Simulation summary

We ran PET-MAD-S 1.6 (machine-learned potential) on Mo3WN4 [P-6m2] and found that its bulk modulus is 275 GPa.